Simulation summary

formula	space group	system	functional	remark	result	measured
Hf3NbMn8	P3m1, no. 156	vanadium dopant on a hafnium site (next to 1 Hf, 12 Mn and 3 Nb), on 1 of 9 sublattice sites	DFT-PBEsol	doubtful	total spin magnetic moment of the cell 4.948 Bohr magnetons	-
LaScZnIn	P42/mmc, no. 131	-	hybrid DFT (HSE06)	-	bulk modulus B0 57 GPa	-
Nb2Ru3Al(110) surface	P4/mmm, no. 123	8.7 Å slab	hybrid DFT (HSE06)	-	calculated VBM–CBM gap 0.00 eV	-
Cs2CrHg2Br4	I4/mmm, no. 139	-	r2SCAN+rVV10	-	largest local magnetic moment (spin contribution) 3.603 Bohr magnetons	-
V2Se3	-	neutral Se vacancy (site 3 of 3) in a sheet, 30-atom cell	DFT (LDA)	-	electron work function 5.13 eV	-
AgAlSSe	I212121, no. 24	magnesium dopant on an aluminum site, on 1 of 8 sublattice sites	DFT (r2SCAN)	-	lattice parameter along the a axis 5.763 Å; b-axis lattice constant 5.932 Å; c 10.79 Å; doped-site bond distance d_avg, averaged over the 4 nearest neighbours 2.478 Å; change in average atomic volume 0.991 %	-
Cu2CdSiSe4	Pmn21, no. 31	tellurium dopant on a copper site, on 1 of 8 sublattice sites	hybrid DFT (HSE06)	-	calculated largest eigenvalue gap in the neighborhood of the Fermi level 0.882 eV; calculated gap between the highest occupied and lowest unoccupied levels 0.882 eV; total spin magnetic moment of the cell 1 Bohr magnetons; largest local magnetic moment (spin contribution) 0.318 Bohr magnetons	-
Sn4PtS9Se	P3m1, no. 156	neutral tin vacancy (site 3 of 4), 45 atoms per supercell	HSE06+D3(BJ)	-	calculated largest eigenvalue gap in the neighborhood of the Fermi level 0.884 eV; calculated gap between the highest occupied and lowest unoccupied levels 0.884 eV	-
Ti2TeSe6	C2/m, no. 12	2D sheet, 2L	r2SCAN+D3(BJ)	-	VBM depth below vacuum 5.49 eV	-
MoGeSi(100) surface	P4/nmm, no. 129	13.6 Å slab	hybrid DFT (HSE06)	doubtful: it includes the strain energy of another functional's geometry	E_surf 2.21 J m-2	-
Ca2RhPt3	R-3m, no. 166	neutral calcium vacancy, 24-atom cell, chemical potentials of the pure elements	DFT-PBEsol	-	defect formation enthalpy ΔHf 3.04 eV	-
Y6Al2N	Fm-3m, no. 225	neutral nitrogen vacancy, 36-atom cell, chemical potentials of the pure elements	DFT (r2SCAN)	-	defect formation enthalpy ΔHf 4.34 eV	-
U2PN2	P-3m1	(10-11) surface, 11.6 Å film	DFT-PBEsol	-	average nearest-neighbor distance 2.282 Å; film thickness t from the outermost nuclear positions 10.56 Å; shortest interatomic distance 2.068 Å	-
NbCrTe5(100) surface	P21/m, no. 11	8.8 Å slab	DFT (LDA)	doubtful: it includes the strain energy of another functional's geometry	E_surf 0.63 J m-2	-
LaY2Ga6	P-31m, no. 162	aluminum dopant on a gallium site, on 1 of 18 sublattice sites	DFT-PBEsol	-	substitution energy 0.38 eV	-
Cs3BAs2	C2/c, no. 15	-	MN12-SX	-	calculated VBM–CBM gap 1.37 eV	Cs3BAs2 (monoclinic): band gap = 1.8 eV (single crystal)
CaNi2Cu4	I4/mmm	(100) surface, 9.3 Å film	hybrid DFT (HSE06)	-	N(E) within ~0.2 eV of EF 0.317 states/eV per atom	-
FeC6Sn2N6	P-3, no. 147	2D sheet, 1L nanosheet	rev-vdW-DF2+U	-	VBM depth below vacuum 5.98 eV	-
In2AlPSb2	I-4m2, no. 119	-	r2SCAN+D4	-	calculated minimum direct band gap 0.673 eV	-
GeS2	I-42d, no. 122	silicon dopant on a germanium site, on 1 of 16 sublattice sites	MS-PBEl	doubtful: it includes the strain energy of another functional's geometry	substitution energy -0.97 eV	-
MgZrNi2	-	thin (110)-oriented layer, with a thickness of about 9 Å	DFT-PBEsol	-	lattice parameter along the a axis 4.364 Å; b-axis lattice constant 6.172 Å; average nearest-neighbor distance 2.561 Å; thickness excluding van der Waals radii 6.862 Å	-
PdNi2P	-	thin (010)-oriented layer, film thickness ~8 Å, plane indexed on the ordered lattice, Li replacing the outermost Pd atoms	OFR2	-	N(E) within ~0.2 eV of EF 0.475 states/eV per atom	-
delta-Pd2Al3	-	tungsten dopant on an aluminum site (6-fold site), dopant: W, 5.56%	r2SCAN+SOC	-	N(E) within ~0.4 eV of EF 0.342 states/eV per atom	-
MgHg2Zn2Te5	Imm2, no. 44	-	hybrid DFT (HSE06)	-	V/N 32.4 Å^3/atom	-
AlInS2	Pmn21, no. 31	-	AM05	doubtful: it includes the strain energy of another functional's geometry	InS–AlS mixing energy (Pnnm endmembers as reference) -6.935 meV per atom	-
Hf8CN7	P2/m, no. 10	-	r2SCAN+SOC	-	N(E) within ~0.4 eV of EF 0.213 states/eV per atom	-
La6Sn2Te3S	P-1, no. 2	strontium dopant on a lanthanum site (next to 2 S, 1 Sn and 3 Te), on 1 of 18 sublattice sites	DFT-PBEsol	-	substitution energy 0.08 eV	-
Ti2Ru2NiAl	P3m1, no. 156	neutral aluminum vacancy, 36 atoms per supercell	DFT-PBEsol	-	N(E) within ~0.4 eV of EF 0.647 states/eV per atom	-
Cs2BiF6(10-10) surface	P-3m1, no. 164	16.8 Å slab	DFT-PBEsol	doubtful: the average over energy may be far from the value at the Fermi level itself, and can even change the other way	N(E) within ~0.2 eV of EF 0.559 states/eV per atom	-
Na2PdCl6	R-3, no. 148	2D sheet, 4L	r2SCAN+D3(BJ)	-	VBM depth below vacuum 8.08 eV	-
Pd5Ag4(100) surface	I4/mmm, no. 139	16.8 Å slab	DFT (LDA)	-	N(E) within ~0.2 eV of EF 0.691 states/eV per atom	-
Sr2MgAu3Al4	C222	Pb substituting for Al (site 1 of 3), 1 in 12	hybrid DFT (HSE06)	-	substitution energy 0.78 eV	-